Simulation summary

compound, symmetry, case, theory, remark, distance from arsenic to the closest atom in its first coordination shell [angstrom], d_max from As to its first coordination shell [angstrom]
CsK2AsO4, I-42m, P = 10 GPa, r²SCAN, doubtful: two programs disagree under PBEsol, 1.682, 1.682
Sr3Ca5As4, C2, -, r²SCAN, -, 2.936, 3.399